First-principles data

Task: estimate the r²SCAN+rVV10 result for Ta(110) in contact with N-terminated Ta2N(0001) (ε-Fe2N structure).
Answer: separation work 5.19 J/m², work of adhesion (capped at twice the metal surface energy) 5.19 J/m², equilibrium wetting angle θ_eq 35 ° and interface spacing 1.32 Å

Q: What does r²SCAN+rVV10 give for ZnSe(100) covered by SrO(100)?
A: The ideal work of separation (W_sep) is 0.88 J/m², the shortest nearest-neighbour distance across the interface is 1.95 Å and the interface dipole Δ is -2.64 eV.

Task: estimate the r²SCAN+rVV10 result for InSe(0001) (P6_3/mmc) covered by cubic CdS(111)A.
Answer: ideal work of separation (W_sep) 0.37 J/m², shortest nearest-neighbour distance across the interface 3.06 Å and interface dipole Δ 0.42 eV

Task: estimate the r²SCAN+rVV10 result for BaS(100) covered by ZnTe(110).
Answer: ideal work of separation (W_sep) 0.32 J/m², shortest nearest-neighbour distance across the interface 2.35 Å and interface dipole Δ 1.34 eV